Within rev-vdW-DF2, the band of the scissor of AsH2 bonded to Si (one mode per cell) at the reacting site after the step AsH3(g) → AsH2* + H* (at the two atoms of one dimer (bare Si and bare Si)) on pristine Si(001)(2×1) (2.4 nm² cell) (remark: not checked against measurements; the product may have lower forms) is found to have an absolute IR intensity A per cell (E-field perpendicular to the surface) of 0.2 km/mol.
The band of the scissor of SiH2 bonded to two O (one mode per cell) at the reacting site after the step O-H* + O-SiH3* → (O)2SiH2* + H2 (earlier: SiH3(NiPr2) binds at O-H and loses NiPr2 as HNiPr2) on amorphous SiO$_{2}$ with 4.1 OH/nm² (1.5 nm² cell) was studied in rev-vdW-DF2 (remark: not checked against measurements; one small patch, and a learned potential made the glass; the product may have lower forms), where its absolute IR intensity A per cell (E-field perpendicular to the surface) equals 100 km/mol.